Simulation summary

| Crystal | Symmetry | Functional | Result |
|---|---|---|---|
| orthorhombic La₃Si₃Zn | No. 44 | r²SCAN | Zn-site Vzz 2.95 ×10²¹ V/m²; Zn quadrupolar asymmetry parameter ηQ 0.40; modulus of the zinc nuclear quadrupole coupling e²Qq/h 8.69 MHz; highest nuclear quadrupole resonance frequency of zinc 2.53 MHz |
| KBeP | Pnma | r²SCAN | electron band mass 1.40 m_0 |
| Rb3GeF7 | P4/mbm | r2SCAN + spin-orbit coupling | valence-band spin splitting Δv 0.00 meV; valence-band spin-splitting coefficient α 0.00 eV Å; spin-splitting energy ΔE (CB) 0.00 meV; spin-splitting strength α in the conduction band 0.00 eV Å |
| tetragonal Mo₆TaW | No. 123 | r²SCAN | real permittivity ε′ at 633 nm -1.2; imaginary part of the dielectric function at 633 nm 28 |
| trigonal As₂C₂CrTi₃ | No. 156 | r²SCAN | d ln μ/d ln V of the magnetic moment μ 2.33; B 166 GPa |
| monoclinic CrCuKSSe₂ | No. 11 | r²SCAN | Cu local moment -0.12 Bohr magnetons; Cr local moment 2.72 Bohr magnetons; S local moment -0.12 Bohr magnetons |
| orthorhombic O₉P₂U₂ | No. 64 | r2SCAN+U | spacing between the uppermost valence band and the next one of like spin 0.00 eV |
| monoclinic Cu₃O₁₆P₄Sr₃ | No. 15 | r2SCAN+U | E_hull 0.0 meV/atom; calculated density 4.02 g/cm3 |
| triclinic C₁₁H₉FN₂O₃ | No. 2 | r2SCAN+rVV10 | first-neighbor distance r(H–O) 1.01 Å; first-neighbor distance r(C–H) 1.08 Å; first-neighbor distance r(C–O) 1.23 Å; first-neighbor distance r(C–N) 1.30 Å; first-neighbor distance r(C–F) 1.35 Å; dNN(C–C) 1.38 Å |
| tetragonal Pd₉Y₂Zn | No. 123 | r²SCAN | dNN(Pd–Pd) 2.71 Å; first-neighbor distance r(Pd–Zn) 2.71 Å; first-neighbor distance r(Y–Pd) 2.87 Å |
| monoclinic F₆K₃Na₂Tl | No. 12 | r²SCAN | Bader partial charge averaged over K sites 0.87 e; Bader partial charge averaged over Na sites 0.90 e; Bader partial charge averaged over Tl sites 0.81 e; Bader partial charge averaged over F sites -0.87 e |
| monoclinic C₂₂H₁₀Cl₂F₂O₄ | No. 14 | r2SCAN+rVV10 | Bader partial charge averaged over C sites 0.25 e; Bader partial charge averaged over H sites 0.10 e; Bader partial charge averaged over O sites -1.15 e; Bader partial charge averaged over Cl sites -0.26 e; Bader partial charge averaged over F sites -0.69 e |